We ran PET-MAD-S 1.6 (machine-learned potential) on Sc4InAl2N7 (R3m) (remark: without LO-TO splitting) and found that its highest-frequency Γ mode without LO–TO splitting is 730 1/cm. We ran EAM (force field) on L12 Ni3Pd (remark: without LO-TO splitting) and found that its highest-frequency Γ mode without LO–TO splitting is 280 1/cm. We ran CHGNet 0.3.0 (machine-learned potential) on MnOZr3 (Pm-3m) (remark: without LO-TO splitting) and found that its highest-frequency Γ mode without LO–TO splitting is 486 1/cm. When AgInMgTe3 (Cm) is calculated with GGA-PBEsol (remark: without LO-TO splitting), the highest-frequency Γ mode without LO–TO splitting is 254 1/cm.